Calculated properties

HSE06+D3 run on DyOF [R-3m, #166] (remark: 4f levels left out) finished: calculated band gap = 6.70 eV